{"formula": "W₃Ta₂Ti", "sg": "Amm2", "xc": "GGA-PBEsol", "average DOS within approximately ±0.2 eV of the Fermi level [states/eV per atom]": 0.933, "isotropic shear modulus μ (Hill approximation) [GPa]": 86.48, "aggregate Young's modulus Y (VRH) [GPa]": 231.6, "polarization-averaged intraband plasma energy [eV]": 6.402, "direction-averaged ρλ [10⁻¹⁶ Ω m²]": 6.745, "Poisson's ratio from the Hill-averaged bulk and shear moduli": 0.339}
{"formula": "NiRu₃", "sg": "P6̄m2", "xc": "r²SCAN+rVV10", "average DOS within approximately ±0.2 eV of the Fermi level [states/eV per atom]": 0.907, "avg. Fermi velocity v_F [10⁵ m/s]": 4.268, "polarization-averaged intraband plasma energy [eV]": 6.658, "ab-plane unscreened plasma frequency [eV]": 7.110, "ħω_p,c [eV]": 5.645, "direction-averaged ρλ [10⁻¹⁶ Ω m²]": 5.990}
{"formula": "CSi₇", "sg": "R3", "xc": "GFN1-xTB (tight binding)", "average DOS within approximately ±0.2 eV of the Fermi level [states/eV per atom]": 0.150}
{"formula": "ordered Sn₀.₅Ge₀.₅", "sg": "C2/m", "case": "external pressure of 2 GPa", "xc": "AM05", "average DOS within approximately ±0.2 eV of the Fermi level [states/eV per atom]": 0.027}
{"formula": "ordered In₀.₅Ga₀.₅Te", "sg": "P4/mmm", "xc": "MVS", "average DOS within approximately ±0.2 eV of the Fermi level [states/eV per atom]": 0.395, "avg. Fermi velocity v_F [10⁵ m/s]": 8.238}
{"formula": "infinite-layer CuSrO₂", "sg": "P4/mmm", "xc": "LAK", "average DOS within approximately ±0.2 eV of the Fermi level [states/eV per atom]": 0.182, "avg. Fermi velocity v_F [10⁵ m/s]": 6.699}
{"formula": "In₂SbTe", "sg": "P4/mmm", "xc": "r²SCAN", "average DOS within approximately ±0.2 eV of the Fermi level [states/eV per atom]": 0.328, "avg. Fermi velocity v_F [10⁵ m/s]": 10.05}
{"formula": "copper germanium sulfide", "sg": "Imm2", "case": "+2.4% uniaxial strain parallel to [001]", "xc": "SOGGA", "average DOS within approximately ±0.2 eV of the Fermi level [states/eV per atom]": 0.076, "strain energy E_s [meV per atom]": 1.677, "uniaxial stress σ (positive in tension) [GPa]": 1.353}
{"formula": "Ga2PN", "sg": "P3m1", "xc": "r²SCAN", "average DOS within approximately ±0.2 eV of the Fermi level [states/eV per atom]": 0.062}
{"formula": "AgCuZr", "sg": "I4mm", "case": "in the unit cell of ZrPdAg", "xc": "GGA-PBEsol", "average DOS within approximately ±0.2 eV of the Fermi level [states/eV per atom]": 0.539, "avg. Fermi velocity v_F [10⁵ m/s]": 2.223, "polarization-averaged intraband plasma energy [eV]": 2.017, "direction-averaged ρλ [10⁻¹⁶ Ω m²]": 33.75, "ρ_0λ within the basal plane [10⁻¹⁶ Ω m²]": 25.82, "product of resistivity and electron mean free path along the c direction [10⁻¹⁶ Ω m²]": 87.44}
{"formula": "Al₂Ni", "sg": "P3̄m1", "xc": "r²SCAN+rVV10", "average DOS within approximately ±0.2 eV of the Fermi level [states/eV per atom]": 0.366, "avg. Fermi velocity v_F [10⁵ m/s]": 6.617, "polarization-averaged intraband plasma energy [eV]": 6.380, "ab-plane unscreened plasma frequency [eV]": 6.329, "ħω_p,c [eV]": 6.482, "direction-averaged ρλ [10⁻¹⁶ Ω m²]": 9.737}
{"formula": "NiPt₂Ti", "sg": "P4/mmm", "xc": "GGA-PBEsol", "average DOS within approximately ±0.2 eV of the Fermi level [states/eV per atom]": 0.310, "avg. Fermi velocity v_F [10⁵ m/s]": 2.765}
{"formula": "Ru₃Ir", "sg": "P6₃/mmc", "xc": "LDA (VWN)", "remark": "doubtful", "average DOS within approximately ±0.2 eV of the Fermi level [states/eV per atom]": 0.853}
{"formula": "ordered Sn₀.₅Si₀.₁₂₅Ge₀.₃₇₅", "sg": "R3m", "xc": "r²SCAN", "average DOS within approximately ±0.2 eV of the Fermi level [states/eV per atom]": 0.095}
{"formula": "ordered PbGe₀.₆Si₀.₄", "sg": "R3m", "xc": "r²SCAN", "average DOS within approximately ±0.2 eV of the Fermi level [states/eV per atom]": 0.375}
{"formula": "C15 Cr₂Nb", "sg": "Fd3̄m", "case": "under biaxial strain of +1.5% in the (001) plane", "xc": "AM05", "average DOS within approximately ±0.2 eV of the Fermi level [states/eV per atom]": 1.151, "strain energy E_s [meV per atom]": 4.529, "average in-plane normal stress (+ tensile, − compressive) [GPa]": 3.462}
{"formula": "GeTiN₂O", "sg": "I4mm", "case": "in the unit cell of HfTiN₂O", "xc": "r²SCAN", "average DOS within approximately ±0.2 eV of the Fermi level [states/eV per atom]": 0.027}
{"formula": "η-Sn₄Au", "sg": "Ccce", "case": "-0.8% uniaxial strain parallel to [100]", "xc": "GGA-PBEsol", "average DOS within approximately ±0.2 eV of the Fermi level [states/eV per atom]": 0.435, "strain energy E_s [meV per atom]": 0.284, "uniaxial stress σ (positive in tension) [GPa]": -0.496}
{"formula": "TaAu3", "sg": "P4/mmm", "xc": "vdW-DF3-opt2", "average DOS within approximately ±0.2 eV of the Fermi level [states/eV per atom]": 0.544, "avg. Fermi velocity v_F [10⁵ m/s]": 6.445}
{"formula": "GaLi₂", "sg": "Cmcm", "case": "+1% uniaxial strain parallel to [010]", "xc": "r²SCAN+SOC", "average DOS within approximately ±0.2 eV of the Fermi level [states/eV per atom]": 0.216, "strain energy E_s [meV per atom]": 0.262, "uniaxial stress σ (positive in tension) [GPa]": 0.503}
{"formula": "CdCa₄Ba", "sg": "P4/mmm", "case": "under biaxial strain of +3% in the (001) plane, other dimensions fixed", "xc": "HSEsol", "average DOS within approximately ±0.2 eV of the Fermi level [states/eV per atom]": 0.938}
{"formula": "GaAu₃Ba₂", "sg": "Pmm2", "xc": "HSE", "average DOS within approximately ±0.2 eV of the Fermi level [states/eV per atom]": 0.447}
{"formula": "IrPtAl2", "sg": "Cmme", "xc": "HSE", "average DOS within approximately ±0.2 eV of the Fermi level [states/eV per atom]": 0.359}
{"formula": "Ca2PdNiZn", "sg": "Imm2", "xc": "r²SCAN-L", "average DOS within approximately ±0.2 eV of the Fermi level [states/eV per atom]": 0.469}